First-principles data

Au(111) with 3.4×10¹⁴ F/cm² on its terrace, etch step *AuF + *F → AuF2(g) (the Au is an adatom, and takes F from the terrace), 1.16 nm² cell / RPBE//r²SCAN+rVV10 (remark: not checked against measurements) / ΔE to the adsorbed final state, prior to desorption -0.58 eV
(0001)-oriented beta-Si3N4 with surface concentrations of 6.0 NH2/nm2 and 6.0 NH/nm2, reaction N-H* + Al2Me6 → N-Al2Me5* + CH4 (first ligand exchange), 1.50 nm² cell / HSE06-D3(BJ)//r²SCAN+rVV10 with a ωB97M-V cluster correction (remark: not checked against measurements) / reaction energy from separated reactants to separated products -0.87 eV / relative energy of the adsorbed product state before desorption (separated reactants = 0) -1.08 eV / energy required to desorb the gaseous product 0.21 eV
ZrO2(001) (monoclinic phase, bare surface), etch step *OH + *OH → *O + H2O(g) (H2O forming from OH and a neighbouring OH; once the site has reacted with 2 HBr), 1.07 nm² cell / r²SCAN+rVV10 (remark: not checked against measurements; the initial surface may have a lower form; the product is barely a minimum; the surface is metastable, as it has a lower form) / ΔE to the adsorbed final state, prior to desorption 0.16 eV
Hf(CH3)2* dissociation into Hf(CH3)* and CH3* on the Hf/N-terminated HfN(100) surface / rev-vdW-DF2 (remark: this method puts whole depositions too far uphill) / ΔrE for separately adsorbed species 0.91 eV